Computed values

## Mo/N-terminated β-Mo₂N(001) with adsorbed Mo(NH₃)
r2SCAN+rVV10//rev-vdW-DF2 results
remark: the same calculation in rev-vdW-DF2 missed its lab check
formation energy from bulk Mo and gaseous NH₃: 0.70 eV

## Al(CH3CH(CH2)CH3)Cp adsorbed on Al/Sc-terminated Al3Sc(111)
r2SCAN+rVV10//rev-vdW-DF2 results
remark: the same calculation in rev-vdW-DF2 missed its lab check
E_f [reference phases: Al(s), CH₄(g), H₂(g)]: 8.17 eV

## atomic oxygen adsorbed on the Mo(110) surface at a cyclopentadienyl precoverage of 2.3 nm⁻², 1.75 nm² cell
r2SCAN+rVV10//rev-vdW-DF2 results
remark: the same calculation in rev-vdW-DF2 missed its lab check on clean surfaces
formation energy referenced to gas-phase H₂O and H₂: -1.99 eV

## Ir self-adatom on fcc Ir(111), in a larger cell of 150 sites, ideal cut
RPBE results
remark: not checked against measurements
E_form vs. bulk: 1.61 eV